| Formula | Symmetry | Theory | Remark | ΔE_mix vs. P3m1 InSnSb and P3m1 InPbSb [meV atom⁻¹] |
|---|---|---|---|---|
| In₃Sn₂PbSb₃ | R3, #146 | revTPSS | doubtful: it includes the strain energy of another functional's geometry | 2.482 |